Simulation summary

Crystal; Space group; System; Theory; Remark; Result
RbAtBr2; R-3m, #166; -; r2SCAN+rVV10 shifted to the HSE06 gap; -; "long-wavelength limit of the optical refractive index n_∞ 1.76; high-frequency relative permittivity 3.09; n(589 nm) 1.83; Δn (long-wavelength limit) 0.585; birefringence Δn at 589 nm 0.716; direct absorption edge (α = 1 μm⁻¹) 3.23 eV"
Sc2Co2Si; Immm, #71; -; r2SCAN meta-GGA; metallic, and in good metals electrons carry most of the heat; "bulk/shear modulus ratio 2.21; speed of longitudinal sound waves 6.22 km s⁻¹; shear-wave speed c_s 3.31 km s⁻¹; v_m 3.70 km s⁻¹; θ_D 443 K; glass limit of κ_lat 1.2 W/(m·K)"
Cu3RhF8; C222; -; HSE06 hybrid DFT; -; calculated bandgap E_g for a single spin orientation 4.30 eV
Y2RuRh; P4/mmm, #123; -; r2SCAN meta-GGA; -; "ε″ (interband, 3 eV) 9.1; ε″ (interband, 5 eV) 10"
K3La2YSe6; C2/m, #12; -; r2SCAN+rVV10; -; "potassium 3p occupation number per atom 6.0; centre of gravity of the occupied K 3p states with respect to the top of the valence band -12.86 eV; lanthanum 5d occupation number per atom 1.8; lanthanum 4f occupation number per atom 0.2; centre of gravity of the occupied La 4f states with respect to the top of the valence band -0.69 eV; yttrium 4d occupation number per atom 1.7"
CoSnF4; C2, #5; 119Sn Mössbauer spectrum; r2SCAN meta-GGA; -; "tin isomer shift referenced to SnO2 or CaSnO3 3.58 mm/s; quadrupolar splitting for Sn 1.90 mm/s; zz component of the Sn electric-field-gradient tensor in its principal axis system -22.1 ×10²¹ V/m²; η of the EFG at Sn 0.49"
C28H26N4O10S2; P-1, #2; -; r2SCAN + SOC; -; "spin-orbit-induced spin splitting in the valence band 0.00 meV; k-linear spin-splitting coefficient of the valence band 0.00 eV Å; conduction-band spin splitting 0.00 meV; spin-splitting parameter α of the conduction band 0.00 eV Å"
Y8GeSe4S3; R-3m, #166; -; r2SCAN meta-GGA; -; "ε″ (interband, 0.5 eV) 43; ε″ (interband, 0.75 eV) 15; ε″ (interband, 1 eV) 20; ε″ (interband, 1.25 eV) 9.4; ε″ (interband, 1.5 eV) 6.0; ε″ (interband, 2 eV) 3.4"